First-principles data

HSE06+rVV10 on r2SCAN+rVV10 geometries run on one manganese atom on an unsupported InSe monolayer with one selenium vacancy on the upper side (remark: the same calculation in r2SCAN+rVV10 missed its lab check) finished: ETS − E_free atom for penetration through the sheet = -1.09 eV, energy relative to an adatom on the pristine sheet at the transition state for passing through = -0.63 eV
r2SCAN+rVV10 run on one Nb atom on free-standing monolayer h-BN with a 21.8° tilt boundary of pentagons and heptagons, with N-N bonds (remark: this method missed its lab check; the highest hop lies on one face, not in the crossing) finished: ETS − E_free atom for penetration through the sheet = -0.10 eV, energy relative to bulk Nb at the transition state for passing through = 6.66 eV, energy relative to an adatom on the pristine sheet at the transition state for passing through = 0.83 eV
rev-vdW-DF2 on r2SCAN+rVV10 geometries run on single Hf atom on freestanding 1H-phase WSe2 monolayer with both Se atoms removed from each of two neighbouring columns (remark: the same calculation in r2SCAN+rVV10 missed its lab check) finished: ETS − E_free atom for penetration through the sheet = -4.64 eV, energy relative to an adatom on the pristine sheet at the transition state for passing through = -3.00 eV
r2SCAN+rVV10 run on defect-free freestanding 1H-WSe2 monolayer with one Se atom on it (remark: r2SCAN+rVV10 missed the one such barrier measured; bonds of the sheet break open; new bonds form within the sheet; the top is a crossing of two spin states, not a saddle; changing places with one of the sheet's atoms may be far easier) finished: TS energy for crossing the sheet (free-atom reference) = 4.26 eV
rev-vdW-DF2 on r2SCAN+rVV10 geometries run on one niobium atom on an unsupported 1T-phase SnS2 monolayer with one sulfur vacancy on the upper side (remark: the same calculation in r2SCAN+rVV10 missed its lab check; may not be converged) finished: ETS − E_free atom for penetration through the sheet = -5.90 eV, energy relative to an adatom on the pristine sheet at the transition state for passing through = 0.23 eV
rev-vdW-DF2 on r2SCAN+rVV10 geometries run on one Cl atom on free-standing graphene with a divacancy whose 4 rim atoms are replaced by N and O in turn (remark: r2SCAN+rVV10 missed the one such barrier measured; bonds of the sheet break open; partly strain, at r2SCAN+rVV10's lattice constant) finished: TS energy for crossing the sheet (free-atom reference) = 1.05 eV, permeation transition-state energy relative to ½ Cl2 = 2.46 eV, transition-state energy for passing through, relative to an adatom on the pristine sheet = 2.11 eV